Computed values

When Ti2VAu [P4/mmm] is calculated with r2SCAN meta-GGA, the largest local spin moment inside an integration sphere is 1.53 Bohr magnetons.
We ran r2SCAN meta-GGA on SrCaGa2Al2 [P-3m1, no. 164] and found that its width of the photon-energy range with hyperbolic dispersion is 0.00 eV and its average interband ε₂ between 800 and 2500 nm is 24.
When Pd2Pt3In [Fddd, no. 70] is calculated with r2SCAN meta-GGA, the nearest-neighbour Pt–Pt distance is 2.76 Å and the shortest Pd–In distance is 2.78 Å.
We ran r2SCAN meta-GGA on BaPtZn2Ga [Imm2, no. 44] and found that its main component Vzz of the EFG tensor at Ba is 4.15 ×10²¹ V/m², its (Vxx − Vyy)/Vzz at the Ba site is 0.91, its Ba quadrupolar coupling constant CQ (absolute value) is 23.7 MHz, its frequency of the uppermost Ba NQR line is 13.4 MHz, its main component Vzz of the EFG tensor at Ga is 5.04 ×10²¹ V/m² and its (Vxx − Vyy)/Vzz at the Ga site is 0.10.
When Co2PdPt4Cu [P4mm, no. 99] is calculated with r2SCAN meta-GGA, the V/N is 14 Å^3/atom.
We ran r2SCAN meta-GGA on ZrMnSi [P-62m, no. 189] and found that its volume-normalised absorption cross-section of a small spherical particle in water over 400–700 nm is 15 μm²/μm³ and its volume-normalised absorption cross-section of a small spherical particle in water over 700–1350 nm is 4.5 μm²/μm³.
When KFe(SeO4)2 [C2/m] is calculated with r2SCAN+U, the energy above the hull (EAH) is 0.0 meV/atom and the D_calc is 3.51 g/cm^3.
We ran r2SCAN meta-GGA on the 193Ir Mössbauer spectrum of ScNi2IrB [P4/mmm] and found that its Ir Mössbauer isomer shift with respect to iridium metal is 0.83 mm/s.
When Sc2CoNi [P4/mmm] is calculated with r2SCAN meta-GGA, the formation energy from the elements is -0.4 eV/atom.
We ran r2SCAN with spin–orbit coupling on BaCuInSe3 [Cmcm, no. 63] and found that its r2SCAN gap with SOC is 0.25 eV.
We ran r2SCAN+rVV10 on K3Ag3Bi2 [R-3m, no. 166] and found that its effective mass of conduction electrons within the a–b plane is 0.17 mₑ and its electron effective mass along c is 5.2 mₑ.
We ran r2SCAN meta-GGA on CaPt4Sn [F-43m] and found that its L* is 83, its CIE a* is -4, its CIELAB b* is 4 and its CIELAB chroma is 5.